DFT results

| Formula | Space group | Case | Method | Electron affinity [eV] |
|---|---|---|---|---|
| orthorhombic AgGaTeSe | I212121 | (101)-oriented surface, terminated by Te over Ga, from the bulk band edges | HSE06 | 4.41 |
| Al2Si2O7 | C2/c | (11-1) surface, ending in 2 O over AlO, from the bulk band edges | HSE06 | 2.05 |